DFT results

Mg6NiBi2 (space group P-62m); r²SCAN; magnitude of e²qQ/h at the Bi site: 409 MHz; highest NQR transition frequency for Bi: 68.1 MHz
Mg3RhAu2In3 (space group P-62m); r²SCAN; ε′(633 nm): -12; optical dielectric constant (imaginary part, 633 nm): 15
Zr6Pd7Ga16 (space group Fm-3m); r²SCAN; electronic density of states at the Fermi level N(E_F): 0.34 per eV per atom
Ra(HF2)2 (space group Fddd); r²SCAN; zz component of the Ra electric-field-gradient tensor in its principal axis system: 4.18 ×10²¹ V/m²; quadrupole asymmetry parameter for radium: 0.54; zz component of the H electric-field-gradient tensor in its principal axis system: 0.85 ×10²¹ V/m²; quadrupole asymmetry parameter for hydrogen: 0.03; magnitude of e²qQ/h at the H site: 0.059 MHz; highest NQR transition frequency for H: 0.045 MHz
ZnF6 (space group No. 2); r2SCAN+rVV10; average electron effective mass: 1.90 m_0
In9SnTe6 (space group No. 87); r2SCAN+rVV10; ε′(633 nm): 6.3; optical dielectric constant (imaginary part, 633 nm): 42
CrAm2TaO6 (space group No. 12); r2SCAN+U; plasma frequency: 0.44 eV; root-mean-square Fermi velocity: 1.24 ×10⁵ m/s; ρ·λ: 415 ×10⁻¹⁶ Ω m²; smallest intraband plasma frequency: 0.39 eV; Drude plasma energy (maximum over directions): 0.49 eV; ρλ product along the best axis: 336 ×10⁻¹⁶ Ω m²
LiZnPO4·H2O (space group Pna21); r²SCAN; O 2p orbital occupancy per atom: 5.1; occupied O 2p band center relative to the valence band maximum: -2.90 eV